* Sn2HfGeN4 (space group Cm): GGA-PBEsol (remark: without LO-TO splitting) highest phonon wavenumber at q = 0 (without LO–TO splitting) 777 1/cm
* ZnMgLi₂Sb₂ (space group P4̄m2): PET-OMat-S (machine-learned potential) (remark: without LO-TO splitting) highest phonon wavenumber at q = 0 (without LO–TO splitting) 330 1/cm
* GaNi₄La (space group Cmmm): GGA-PBEsol (remark: without LO-TO splitting) highest phonon wavenumber at q = 0 (without LO–TO splitting) 289 1/cm
* CuAsS (space group P3̄m1): HISS (remark: without LO-TO splitting) highest phonon wavenumber at q = 0 (without LO–TO splitting) 495 1/cm